Formula & Theory & Remark & Static relative permittivity \\
\hline
amorphous Hf57Lu37Si6 oxide & r²SCAN & a learned potential made the glass & 16.3 \\
Zn-In-Sn-O glass (cation ratio Zn:In:Sn = 60:35:5) & r²SCAN & a learned potential made the glass & 13.6 \\